{"compound": "Sc₃Cu₂In₄", "space_group": "C2/m, #12", "method": "r2SCAN", "mean Bader charge (Sc) [e]": 1.41, "mean Bader charge (Cu) [e]": -0.71, "mean Bader charge (In) [e]": -0.70}
{"compound": "TlAuCl₃", "space_group": "C2/m, #12", "method": "r2SCAN", "r2SCAN gap without the coupling [eV]": 0.93}
{"compound": "Li₃VS₄", "space_group": "P4̄3m, #215", "method": "r²SCAN+rVV10", "mean electron effective mass [m_e]": 2.60}
{"compound": "Ca₃LaPt₄", "space_group": "P4/mmm, #123", "method": "r2SCAN", "electrons per atom (filled shells, La 5d)": 2.3, "band centre from the Fermi level (filled shells, La 5d) [eV]": -3.17, "electrons per atom (filled shells, La 4f)": 0.2, "band centre from the Fermi level (filled shells, La 4f) [eV]": -2.59, "electrons per atom (filled shells, Pt 5d)": 9.3, "band centre from the Fermi level (filled shells, Pt 5d) [eV]": -2.89}
{"compound": "NpI4Cl", "space_group": "I4/m", "method": "r²SCAN+rVV10", "distance to the next valence band of its spin [eV]": 0.15}
{"compound": "CaRuSn₂", "space_group": "Cmcm, #63", "system": "Mössbauer hyperfine parameters of 99Ru", "method": "r2SCAN", "isomer shift against Ru metal (Ru) [mm/s]": -0.45, "quadrupole coupling (Ru) [mm/s]": -0.15, "field gradient Vzz (Ru) [×10²¹ V/m²]": -1.95, "field gradient's asymmetry (Ru)": 0.32}
{"compound": "Zn₁₃Ga₃", "space_group": "Amm2, #38", "method": "r2SCAN", "interband ε2 (3 eV)": 18, "interband ε2 (5 eV)": 4.0}
{"compound": "HfFe₄B₄", "space_group": "P4₂/nmc, #137", "method": "r2SCAN", "plasma frequency [eV]": 1.59, "rms Fermi velocity [×10⁵ m/s]": 1.76, "resistivity times mean free path [×10⁻¹⁶ Ω m²]": 38.4, "lowest plasma frequency [eV]": 1.17, "highest plasma frequency [eV]": 1.76, "resistivity times mean free path along best axis [×10⁻¹⁶ Ω m²]": 33.3}
{"compound": "C₈H₁₈Cl₄N₂O₄Pt", "space_group": "P2₁/c, #14", "method": "r²SCAN+rVV10", "hole mass (at 5° from a) [m_e]": 4.7, "hole mass (along b) [m_e]": 30, "hole mass (at 5° from the normal to the ab plane) [m_e]": 40}
{"compound": "C17H17BrO3", "space_group": "P-1", "method": "r²SCAN+rVV10", "electron mass (along [110]) [m_e]": 2.4, "electron mass (at 6° from [1−10]) [m_e]": 19}
{"compound": "Ru₂PdZn₉", "space_group": "P4/mmm, #123", "method": "r2SCAN", "wavelength (dip in reflectance) [nm]": 410, "reflectance (dip in reflectance) [%]": 39}
{"compound": "Sr₂P₆O₁₇", "space_group": "P2₁, #4", "method": "HSE06", "calculated band gap [eV]": 7.5}